Computed values

formula; case; method; result
Si0.5Ge0.5(100)-(2×1), with one H on each dimer atom, then modified (added HF: 2.4 per nm²); recoil ejection of SiH2 from the surface, kick along the outward normal to the group SiH2 as a whole, which has 2 Si-Ge bonds to the surface and whose Si lies 2.95 Å below the highest atom, 1.22 nm² cell at 0 K, one trajectory after a recoil of 5.216 eV; r²SCAN molecular dynamics; maximum slab-atom displacement d_max as the SiH2 clears the surface 0.70 angstrom
Ir(111), with a quarter layer of O in fcc hollows (2×2); recoil ejection of IrO from the surface, outward-normal kick to the whole IrO group incl. shared ligands, 9 Ir-Ir and 2 O-Ir bonds to the surface, Ir 1.22 Å below the highest atom, 1.02 nm² cell, 0 K, single trajectory at 9.908 eV recoil; r²SCAN molecular dynamics; maximum slab-atom displacement d_max as the IrO clears the surface 0.16 angstrom